First-principles data

| compound | space group | method | remark | magnetization M [μB per atom] |
|---|---|---|---|---|
| ScNb₃C₄ | Cmmm | r2SCAN | - | 0.00 |
| orthorhombic MgGeN2 | Pna21 | HSE06 | - | 0.00 |
| CuGa₃As₂Te₂ | P4̄m2 | r2SCAN | - | 0.00 |
| La5Pb2As | Pbam | r2SCAN+rVV10 | - | 0.00 |
| Sc₂ZrN₃ | P3̄m1 | r2SCAN | - | 0.00 |
| CaLaNiFeO₆ | Pc | r2SCAN | - | 0.50 |
| YInS3 | P21/m | r2SCAN | - | 0.00 |
| Ag2HgSnTeSe3 | P1 | HSE06+D3 | - | 0.00 |
| Sr₂Ge₃ | Cmcm | r2SCAN | - | 0.00 |
| Dy2FeCo2 | Immm | r2SCAN | 4f moments left out | 0.00 |
| Eu₄H₉ | I4/mmm | r2SCAN | - | 2.08 |
| ZrSn₂F₈ | P1̄ | r2SCAN+rVV10 | - | 0.00 |
| Al2SnO5 | C2/c | r2SCAN+rVV10 | - | 0.00 |
| BaY₂Te₄ | Pnma | r2SCAN+rVV10 | - | 0.00 |
| Y₄NiRh₃ | Pm | r2SCAN | - | 0.00 |
| Ti₃Mn₂Hg | P4/mmm | r2SCAN | - | 0.00 |